DFT results

PET-OMat-S (machine-learned potential) predicts that WCo2Ni2Si7 in R3m has a formation energy per atom of -0.33 eV per atom.